SrGeN2 (C2/c) by DFT (r2SCAN) → electron effective mass at 4° from the normal to the ab plane 0.89 m_0, electron effective mass perpendicular to that direction 0.43 m_0
2H-LiTaS2 (P6_3/mmc) by DFT (r2SCAN) → in-plane (ab) electron effective mass 0.62 m_0, electron effective mass along c 0.43 m_0
Na3Tb2TmS6 (C2/m) by DFT (r2SCAN) → electron effective mass me* along the b direction 0.49 m_0, electron effective mass along a 0.49 m_0, out-of-plane (⊥ ab) electron effective mass m* 0.72 m_0
Tl2TeBr6 (P4/mnc) by r2SCAN+rVV10 → in-plane (ab) electron effective mass 0.62 m_0, electron effective mass along c 0.50 m_0
C10H8Br2CdCl2N2 (P21/c) by r2SCAN+rVV10 → effective mass mn* for electrons 28° away from the a axis 3.9 m_0, electron effective mass me* at 11° to [10−1] 4.7 m_0
Na6Mn2V4O15 (P2/c) by r2SCAN+U → electron effective mass me* along the b direction 9.7 m_0, me* (2° from a*) 18 m_0
SrAlOsO6 (P312) by DFT (r2SCAN) → in-plane (ab) electron effective mass 7.1 m_0, electron effective mass along c 10 m_0
Cu2Mg3Cl8 (C2/m) by r2SCAN+rVV10 → electron effective mass me* along the b direction 0.37 m_0, effective mass mn* for electrons 7° away from the c axis 0.47 m_0, me* (7° from a*) 0.66 m_0
K4Tb3ErSe8 (R-3m) by r2SCAN+rVV10 → in-plane (ab) electron effective mass 0.50 m_0, electron effective mass along c 0.75 m_0
Ba(PF6)F (P-1) by DFT (r2SCAN) → electron effective mass at 19° from the b axis 0.51 m_0, electron effective mass me* at 17° to [1−1−1] 0.68 m_0, electron effective mass me* at 28° to [111] 0.73 m_0
Cr2ZrO8 (P-3m1) by r2SCAN+rVV10 → in-plane (ab) electron effective mass 1.0 m_0, electron effective mass along c 5.6 m_0
Cs2AgAl3F12 (R-3m) by DFT (r2SCAN) → in-plane (ab) electron effective mass 0.65 m_0, electron effective mass along c 0.69 m_0
C10H8ClN (Pca2_1) by r2SCAN+rVV10 → electron effective mass me* along the b direction 1.9 m_0, electron effective mass along c 14 m_0, electron effective mass along a 41 m_0
C13H9ClFNO (Cc) by r2SCAN+rVV10 → effective mass mn* for electrons 7° away from the a axis 5.7 m_0, electron effective mass at 7° from the normal to the ab plane 7.4 m_0, electron effective mass me* along the b direction 8.3 m_0
V4O5F7 (P1) by r2SCAN+U → electron effective mass along c 2.7 m_0, electron effective mass me* at 14° to [110] 14 m_0, electron effective mass me* at 15° to [1−10] 20 m_0
Ca2AtBr3 (R-3m) by r2SCAN+rVV10 → in-plane (ab) electron effective mass 0.68 m_0, electron effective mass along c 0.62 m_0